PBEsol run on Ga5ScN6 in Pmm2 finished: cell volume per atom = 12 Å³ per atom
PBEsol run on Ra2VNbO6 in Fm-3m, neutral O vacancy, 30-atom cell, from the pure elements (remark: not the ground state) finished: formation energy = 5.6 eV
r²SCAN run on La6Ag2Zn in #164, (11-20) surface, 10.9 Å slab finished: average DOS within approximately ±0.2 eV of the Fermi level = 1.141 states/eV per atom
BEEF-vdW run on Ti2VSn, (110)-oriented film, ~12 Å thick, indexed on the ordered crystal's axes, outermost Sn replaced by Si (remark: doubtful: the cells may be in different spin or electronic states, so their differences needn't come from the stated change) finished: work function φ = 4.3 eV
HSE06 run on ordered HgSe0.5Te0.5 in #31, (110) surface, 4.0 Å slab finished: E_vac − E_VBM = 5.9 eV
TASK run on K2Ag2GeS4 in #70, potassium-site rubidium, 1 out of 8 finished: theoretical largest E_g near the Fermi energy = 2.797 eV, theoretical E_LUMO − E_HOMO = 2.797 eV
HLE17 run on CaYNi4Si4 in #65, nickel-site palladium, 1 out of 12 finished: average DOS within approximately ±0.4 eV of the Fermi level = 0.560 states/eV per atom
r²SCAN run on 6R-TaSe2 in #160 finished: average DOS within approximately ±0.4 eV of the Fermi level = 0.535 states/eV per atom
PBEsol run on HgZn3S3Se in #156, zinc-site indium (site 6 of 6), 1 out of 18 finished: theoretical E_LUMO − E_HOMO = 0.000 eV, theoretical largest E_g near the Fermi energy = 0.209 eV
SG4 run on InGa4P4As in R3m finished: reciprocal of the direction-averaged inverse hole effective mass = 0.172 m0
LDA run on ordered InP0.5As0.5 in #123, arsenic-site germanium, 1 out of 8 finished: average DOS within approximately ±0.4 eV of the Fermi level = 0.528 states/eV per atom
r²SCAN run on NaMoO3F in #11, (010) surface, 7.4 Å slab finished: conduction band minimum below the vacuum level = 4.9 eV